[GW (G0W0@PBE)] pyrite-type PtP2 (Pa-3), +3% biaxial strain in the (001) plane: computed band-gap energy = 1.41 eV
[PBE0@PBE] ZnCdS₂ (P4̄m2): computed band-gap energy = 3.26 eV
[TPSS] Tl2ClBr (Fd-3m): computed band-gap energy = 2.20 eV
[WC] MoNbC₂ (P4/mmm): computed band-gap energy = 0.00 eV
[PBE0] cubic ZrO2 (Fm-3m), at 6 GPa: computed band-gap energy = 5.87 eV; vs experiment: ZrO2 (cubic fluorite, Fm-3m) at ambient pressure: band gap = 5.8 eV (indirect)
[GGA-PBEsol] Pt₂AgAsO₄ (Immm): computed band-gap energy = 0.00 eV
[GGA-PBEsol] Al₂PAs (P3m1): computed band-gap energy = 1.11 eV
[DFT-LDA] Nb₂ZrHfN₄ (Pmm2): computed band-gap energy = 0.00 eV
[HSEsol] vacancy-ordered double perovskite cesium tin(IV) iodide: computed band-gap energy = 0.90 eV
[r²SCAN] LuLaSe₃ (C2/m): computed band-gap energy = 1.26 eV
[HSE] wurtzite cadmium selenide: computed band-gap energy = 1.63 eV; vs experiment: band gap = 1.7 eV (hexagonal)
[GGA-PBEsol] Cd₂PCl (P3m1): computed band-gap energy = 0.00 eV